First-principles data

[r²SCAN+rVV10] Cs2PbO2 in P-1, triclinic: formation energy = -1.43 eV per atom
[DFT (r2SCAN)] Ta4Fe3 in P6/mmm, hexagonal, (0001) facet: surface energy γ = 2.97 J m-2
[DFT (r2SCAN)] Li2MgSi in P-43m, cubic, (211) facet (remark: may be polar): surface energy γ = 0.92 J m-2
[DFT (r2SCAN)] Ba3Mo2O8 in C2/c, monoclinic: V/N = 17.2 A^3/atom